Simulation summary

PBE run on tetragonal B2CEuNi2 in I4/mmm, no. 139 finished: magnetic moment per atom = 0.0 Bohr magnetons per atom
r2SCAN run on hexagonal LuZn5 in P6/mmm, no. 191 finished: ΔE_f = -0.3 eV atom⁻¹